1. lanthanum oxide (space group P-4m2), on the lattice of Gd2O3: PET-OMat-S (machine-learned potential) elastic stiffness constant C11 224.1 GPa, elastic stiffness constant C12 111.1 GPa, elastic stiffness constant C13 101.6 GPa, elastic stiffness constant C33 202.8 GPa, elastic stiffness constant C44 -14.55 GPa
2. tin selenide (space group Fm-3m), on the lattice of GeSe: r²SCAN elastic stiffness constant C11 279.4 GPa, elastic stiffness constant C12 36.14 GPa, elastic stiffness constant C44 -9.34 GPa
3. lanthanum lutetium oxide (space group P3m1): SevenNet-l3i5 (machine-learned potential) elastic stiffness constant C11 191.5 GPa, elastic stiffness constant C12 141.0 GPa, elastic stiffness constant C13 75.88 GPa, elastic stiffness constant C33 139.9 GPa, elastic stiffness constant C44 56.06 GPa
4. zinc tin oxide ZnSnO2 (space group P4mm): SevenNet-l3i5+D3(BJ) (machine-learned potential) (remark: doubtful: the cell is unstable against strain in DFT) elastic stiffness constant C11 98.25 GPa, elastic stiffness constant C12 75.38 GPa, elastic stiffness constant C13 7.91 GPa, elastic stiffness constant C33 16.00 GPa, elastic stiffness constant C44 -4.05 GPa
5. titanium molybdenum nitride Ti2MoN3 (space group I4/mmm): PET-MAD-S 1.6 (machine-learned potential) elastic stiffness constant C11 427.0 GPa, elastic stiffness constant C12 269.6 GPa, elastic stiffness constant C13 119.0 GPa, elastic stiffness constant C33 569.0 GPa, elastic stiffness constant C44 -4.07 GPa
6. Zn2CaS2Se (space group P3m1): PET-OMat-S+D3(BJ) (machine-learned potential) (remark: doubtful: the cell is unstable against strain in DFT) elastic stiffness constant C11 59.92 GPa, elastic stiffness constant C12 58.56 GPa, elastic stiffness constant C13 36.76 GPa, elastic stiffness constant C33 109.5 GPa, elastic stiffness constant C44 -95.91 GPa
7. intermetallic Cd2AgIn (space group F-43m): PET-OMat-S (machine-learned potential) (remark: doubtful: the cell is unstable against strain in DFT) elastic stiffness constant C11 21.15 GPa, elastic stiffness constant C12 43.94 GPa, elastic stiffness constant C44 2.41 GPa
8. intermetallic PdPtMn2 (space group F-43m): MACE-MPA-0 (machine-learned potential) (remark: not the ground state) elastic stiffness constant C11 115.6 GPa, elastic stiffness constant C12 157.6 GPa, elastic stiffness constant C44 71.34 GPa